Calculated properties

PBEsol+DMFT predicts that Fe1 Hf1 Ni4 in R3m, #160 has a maximum long-time d-shell magnetic moment in the paramagnetic phase of 2.145 μ_B and a max. d-shell μ_inst of 2.487 μ_B.